DFT results

With r2SCAN on r2SCAN+rVV10 geometries, we obtain for I-doped 2H-MoS₂ (P63/mmc) with 1% of S sites substituted (3.7×10²⁰ cm⁻³) (bulk layered crystal, periodic array of neutral dopants, at the undoped r2SCAN+rVV10 lattice, no spin-orbit coupling) (remark: not checked against measurements; its carriers are neither clearly free nor bound) an energy of the conduction valley at K relative to the band edge (undoped host) of 0.064 eV.